Formula	Case	Theory	Vacuum work function [eV]
Rh-Pd compound RhPd	thin film exposing the (112̄0) face, with a thickness of about 10 Å	GGA-PBEsol	4.9